Simulation summary

Crystal, Space group, Case, experiment, Theory, Remark, Result
Hf2ZrTiSi4, Pm, -4.5% uniaxial strain along [100], -, SevenNet-0 (machine-learned potential), -, strain energy 22.82 meV atom⁻¹; axial stress under uniaxial loading (tensile positive) -9.695 GPa
Sn3Ge12Pb, P3m1, +0.5% uniaxial strain along [11-20], -, r²SCAN, -, atomic volume 26.2 Å^3/atom
Cd5Pb2S6Se, R3m, -, -, AK13, -, calculated direct band gap 2.340 eV
CaAu4As2, R-3m, -, -, r²SCAN, -, atomic volume 20.1 Å^3/atom
Ge2Si3C2, R3m, -, -, r²SCAN, -, calculated VBM–CBM gap 0.00 eV
Ga7P6Sb, R3m, -, -, GGA-PBEsol, -, calculated VBM–CBM gap 0.00 eV
MnSi, Pm-3m, -, MnSi (P213): formation enthalpy -14.48 kcal/mol (298 K), GGA-PBEsol, -, formation enthalpy -0.47 eV per atom
ScNb2O6, P-1, -, -, GGA-PBEsol, -, mean density of states in a window of roughly ±0.4 eV centred on E_F 0.389 states/eV per atom; ΔE vs. P21/c order 8.097 meV atom⁻¹
Hf2TiRu, P4/mmm, -1.5% biaxial strain in the (001) plane, -, rVV10, -, mean density of states in a window of roughly ±0.2 eV centred on E_F 1.210 states/eV per atom; ⟨v_F⟩ 2.975 10⁵ m/s
HfTi2W2N5, R3m, -, -, SevenNet-l3i5 (machine-learned potential), doubtful: it relaxed to a cell whose proportions differ from the given one's by over 8%, bulk modulus K 268 GPa
CoCu2Ti4, R-3m, -, -, SevenNet-0 (machine-learned potential), -, elastic stiffness constant C11 123.3 GPa; elastic stiffness constant C12 104.5 GPa; elastic stiffness constant C13 101.1 GPa; elastic stiffness constant C33 189.9 GPa; elastic stiffness constant C44 33.97 GPa
B5P2AsSb2, R3m, R3m order with 25% unlike pairs, -, PET-OMAD-S (machine-learned potential), -, atomic volume 14.4 Å^3/atom